First-principles data

TiAl3N4 (#139), Pb substituting for Ti, Pb doping level: 20%; r2SCAN meta-GGA; electronic density of states near the Fermi level (within about 0.4 eV): 0.266 states/eV per atom
Mn4SnSb3 (#187), Pb substituting for Sn, 1 out of 4; DFT (PBEsol); electronic density of states near the Fermi level (within about 0.4 eV): 0.769 states/eV per atom; spin polarization ratio near the Fermi energy: -29.50 %; total magnetic moment per cell: 45.17 μ_B; largest local spin magnetic moment μ_spin: 2.959 μ_B
L12 TiCo3, Re substituting for Co, Re doping level: 8.33%; r2SCAN meta-GGA (remark: doubtful); electronic density of states near the Fermi level (within about 0.4 eV): 0.825 states/eV per atom; spin polarization ratio near the Fermi energy: -54.73 %; total magnetic moment per cell: 11.8 μ_B; largest local spin magnetic moment μ_spin: 1.671 μ_B
Sn4S5Te3 (#6); HSE06+D3(BJ); electronic density of states near the Fermi level (within about 0.4 eV): 0.084 states/eV per atom
LaYAl2 (#123), Ga substituting for Al, 1 out of 16; optB88-vdW; electronic density of states near the Fermi level (within about 0.4 eV): 0.508 states/eV per atom
Sn4SbP2 (#166), Bi substituting for Sn (6-fold site), 1 out of 16; HSE06 hybrid DFT; electronic density of states near the Fermi level (within about 0.4 eV): 0.270 states/eV per atom
FePd3 (#12), Cd substituting for Pd (site 3 of 3), 1 out of 24; DFT (PBEsol) (remark: doubtful: it relaxed to a cell whose proportions differ from the given one's by over 8%); electronic density of states near the Fermi level (within about 0.4 eV): 0.865 states/eV per atom; spin polarization ratio near the Fermi energy: -44.62 %; total magnetic moment per cell: 32.73 μ_B; largest local spin magnetic moment μ_spin: 3.306 μ_B
Au5Ag6Sn (#71), neutral Au monovacancy (site 2 of 3), 36 atoms per supercell; DFT-LDA; electronic density of states near the Fermi level (within about 0.4 eV): 0.285 states/eV per atom